Computed values

the reaction chd* → cyclo[CH2CHCHCHCHCH]* + H* on Ir(111) precovered with 2.5 Me-amd per nm², 1.61 nm² cell, Me-amd: N,N'-dimethylacetamidinate, chd: 1,3-cyclohexadiene / r2SCAN+rVV10//rev-vdW-DF2 (remark: the same calculation in rev-vdW-DF2 missed its lab check on clean surfaces' barriers) / activation barrier from the adsorbed reactant: 0.69 eV
the reaction CH3OH* → CH3O* + H* on Mo(110) precovered with 1.7 C6H6 per nm², 1.75 nm² cell / RPBE//rev-vdW-DF2 / activation barrier from the adsorbed reactant: 0.42 eV / reverse activation barrier from the separately adsorbed products: 1.63 eV
the reaction Rh(MeCp)(chd)* → Rh(cyclo[CH2CHCHCHCHCH])(MeCp)* + H* on Rh(211) precovered with 1.7 (MeCp) per nm², 1.78 nm² cell, chd: 1,3-cyclohexadiene / r2SCAN+rVV10//rev-vdW-DF2 (remark: the same calculation in rev-vdW-DF2 missed its lab check on clean surfaces' barriers; an adsorbed state may be short-lived; the layer has a lower arrangement that the search missed; the barrier may be too high, as the path starts above the reactants' lowest state; the saddle has no imaginary mode on a rigid slab; DFT didn't follow the whole path; the slab's lower magnetic state isn't used) / activation barrier from the adsorbed reactant: 0.94 eV
elementary step HCHO(ad) → HCO(ad) + H(ad) on acac-modified Ru(0001) (ligand density 2.5 nm⁻²), 1.59 nm² cell, acac: acetylacetonate / RPBE//rev-vdW-DF2 / activation barrier from the adsorbed reactant: 0.40 eV
reaction SiH3N(CH3)2* → N(CH3)2* + SiH3* on Si-terminated C54-TiSi2(111) precovered with 10.3 Cl per nm², surface cell area 1.36 nm² / rev-vdW-DF2 (remark: this method missed its lab check on clean surfaces' barriers; the surface itself rearranges; the layer rearranges into a lower form than its reference; it may split as it lands; the layer has a lower arrangement that the search missed; the barrier may be too high, as the path starts above the reactants' lowest state; counts from the reactant's rearranged layer; the top may be too high, as its layer is in a higher form than the reactant's; may include a further rebuilding of the surface; DFT didn't follow the whole path) / activation barrier from the adsorbed reactant: 2.72 eV
reaction MoH2Cp2* → MoH2(Cp)* + (Cp)* on Si-terminated tetragonal MoSi2(112) precovered with 3.6 N(CH3)2 per nm², surface cell area 1.65 nm² / r2SCAN+rVV10//rev-vdW-DF2 (remark: the same calculation in rev-vdW-DF2 missed its lab check on clean surfaces' barriers; a lower path may have been missed; DFT didn't follow the whole path) / activation barrier from the adsorbed reactant: 1.75 eV / energy of the transition state relative to the gas-phase reactant: 1.04 eV
hydrogen loss from adsorbed CH3CH(CH2)NC(CH3)NCH(CH3)CH3 (CH3CH(CH2)NC(CH3)NCH(CH3)CH3* → CH3CH(CH2)NC(CH2)NCH(CH3)CH3* + H*) on the Ni/Si-terminated NiSi(010) slab with bulk axes b < a < c / optB88-vdW//rev-vdW-DF2 (remark: the same calculation in rev-vdW-DF2 missed its lab check) / activation barrier from the adsorbed reactant: 0.85 eV
SiH2F* dissociation to SiH2* + F* on the CoSi2(110) surface exposing both Co and Si / RPBE//rev-vdW-DF2 / activation barrier from the adsorbed reactant: 0.91 eV
the reaction Ta(NH3)Cp2* → Ta(NH3)(Cp)* + (Cp)* on N-terminated ε-TaN(10-11) / r2SCAN+rVV10//rev-vdW-DF2 (remark: the same calculation in rev-vdW-DF2 missed its lab check; a much lower path may exist; an earlier saddle may be higher; only an estimate, as no saddle converged) / activation barrier from the adsorbed reactant: 1.34 eV
the reaction Ni(C2H5)Cl* → NiCl* + C2H5* on Al-terminated Ni2Al3(10-11) / r2SCAN+rVV10//rev-vdW-DF2 (remark: the same calculation in rev-vdW-DF2 missed its lab check) / activation barrier from the adsorbed reactant: 0.57 eV
splitting of RuCl2(CO)2* into RuCl2(CO)* + CO* on the mixed aluminum/ruthenium-terminated RuAl(110) surface / RPBE//rev-vdW-DF2 (remark: an earlier saddle may be higher) / activation barrier from the adsorbed reactant: 0.24 eV
CH3CHCH2* dissociation to CH3CCH2* + H* on the HfN(100) surface exposing both Hf and N / optB88-vdW//rev-vdW-DF2 (remark: the same calculation in rev-vdW-DF2 missed its lab check) / activation barrier from the adsorbed reactant: 0.94 eV / energy of the transition state relative to the gas-phase reactant: -0.17 eV
the reaction AlCpI2* → AlCpI* + I* on Al/Cu-terminated θ-CuAl2(101) / rev-vdW-DF2 (remark: this method missed its lab check; the top lies below the separated reactants or products) / activation barrier from the adsorbed reactant: 0.01 eV / energy of the transition state relative to the gas-phase reactant: -1.95 eV
*CH3C(CH2)NH2 → *CH3C(CH)NH2 + *H over Pt(111) / optB88-vdW//rev-vdW-DF2 (remark: the same calculation in rev-vdW-DF2 missed its lab check) / activation barrier from the adsorbed reactant: 1.01 eV / energy of the transition state relative to the gas-phase reactant: -0.97 eV
reaction Al(iPr-amd)(CH3)* → Al(CH3)* + iPr-amd* on Al-terminated NiAl(100), iPr-amd: N,N'-diisopropylacetamidinate / rev-vdW-DF2 (remark: this method missed its lab check; DFT didn't follow the whole path) / activation barrier from the adsorbed reactant: 0.94 eV
reaction NH* → H* + N* on Al/Cu-terminated η2-CuAl(001) (axes b < c < a) / RPBE//rev-vdW-DF2 / activation barrier from the adsorbed reactant: 1.89 eV